Crystal  Symmetry  System  Method  Volume per atom [Å3/atom]
Ti2S3  R-3  +3% uniaxial strain along [11-20]  GFN1-xTB (tight binding)  18.1